Computed values

According to r²SCAN, CaAu (space group Cmcm, no. 63) has a phonon free energy at 50 K of 19 meV atom⁻¹, a phonon free energy at 100 K of 12 meV atom⁻¹, a phonon free energy at 200 K of -17 meV atom⁻¹, a phonon free energy at 298 K of -58 meV atom⁻¹, a phonon free energy at 600 K of -227 meV atom⁻¹ and a phonon free energy at 1000 K of -511 meV atom⁻¹.